First-principles data

Crystal  Space group  System  Theory  Mean separation of the defect's nitrogen atom from 3 neighbouring carbon atoms [Å]
C  Fd-3m  substitutional N impurity (NC), charge 0, C3v symmetry  RPBE at r2SCAN's lattice  1.476